DFT results

Compound, Symmetry, System, Method, Remark, Result
Rh2YB2C, I4/mmm, "(100) slab, 3.7 Å film", DFT (LDA), -, average DOS within approximately ±0.2 eV of the Fermi level 0.431 states/eV per atom
BiIrTe, P213, "(001) slab, 13.0 Å film", HSE12, -, IP 5.01 eV
Zn4Au3MgBa2, P-4m2, "Mg-site Mn, 1 in 4", DFT (r2SCAN), -, average DOS within approximately ±0.4 eV of the Fermi level 0.502 states/eV per atom; spin polarization near the Fermi level -4.49 %; net spin magnetisation per cell 3.992 μB; largest atomic spin magnetic moment 4.326 μB
Ru2Co3Ir4, Imm2, -, DFT-PBEsol, -, mean Ru–neighbor distance (12 nearest neighbors) 2.620 angstrom
TaWCr2, Fm-3m, -, r2SCAN+rVV10, -, cell volume per atom 14.0 Å³/atom
scheelite-type MoCaO4, I41/a, "Ca-site Sc, 1 in 8", SOGGA, doubtful: it includes the strain energy of another functional's geometry, substitutional energy 0.57 eV
Zn4CdSeTe4, Cm, "Cd-site Hg, 1 in 5", DFT-PBEsol, -, substitutional energy 0.60 eV
UNa4O5, I4/m, "(001) slab, 6.9 Å film", PBEsol+U, -, IP 3.97 eV
Hf2PSe, R3m, -, r2SCAN+rVV10, -, average DOS within approximately ±0.2 eV of the Fermi level 0.561 states/eV per atom; average v_F 4.972 10⁵ m/s
CsRbBr2F2, I4mm, "Ba substituting for Rb, 1 in 5", r2SCAN+D3(BJ)-ATM, -, substitutional energy -3.07 eV
AuCuCa2, Cmmm, -, SevenNet-0 (machine-learned potential), -, incompressibility 45 GPa
AlGa2PAs2, Imm2, -, hybrid DFT (HSE06), -, formation energy -0.54 eV per atom
VMoRu, P4/nmm, -, DFT-PBEsol, -, softest optical mode frequency at q = 0 (negative if unstable) 95.08 1/cm
Nb3Si2, P4/mbm, "(100) slab, 13.4 Å film", r2SCAN+SOC, -, calculated E_g 0.00 eV
EuBrI, Pnma, "neutral missing Br atom, 24-atom cell, from the pure elements", DFT (r2SCAN), doubtful: it includes the strain energy of another functional's geometry, defect formation energy 3.84 eV
Cd2OSe, I-42d, -, MACE-MPA-0 (machine-learned potential), -, formation energy -0.85 eV per atom
Zn2Cd2Se3Te, C2, "Zn-site Sb, 1 in 8", DFT (r2SCAN), -, calculated largest eigenvalue gap in the neighborhood of the Fermi level 1.148 eV; calculated E_LUMO − E_HOMO 0.000 eV
YTi2Ga2, I4/mmm, -, HISS, -, net magnetic moment μ 0.68 μ_B/atom
GaB3N3P, P3m1, "(11-20) surface, 7.2 Å film", DFT (r2SCAN), -, IP 4.76 eV
orthorhombic antiperovskite Sr3SiO, -, "(001) slab, 7.0 Å film", DFT (r2SCAN), -, surface formation energy 0.60 J m⁻²
NpSi3, P4/mmm, "neutral Si vacancy (site 2 of 2), 32-atom cell, Np-rich", MACE-MPA-0 (machine-learned potential), -, defect formation energy 0.80 eV
Al3Cu7Ag2, Imm2, "(010) slab, 11.1 Å film", hybrid DFT (HSE06), doubtful, average DOS within approximately ±0.2 eV of the Fermi level 0.229 states/eV per atom
AlGa6La, P4/mmm, -, DFT-PBEsol, -, average DOS within approximately ±0.4 eV of the Fermi level 0.350 states/eV per atom
SrBa2S3, P-3m1, "(10-10) slab, 7.6 Å film", hybrid DFT (HSE06), -, average nearest-neighbor distance ⟨d_NN⟩ 2.942 angstrom; film thickness (nucleus to nucleus) 6.173 angstrom; minimum nearest-neighbour distance 2.796 angstrom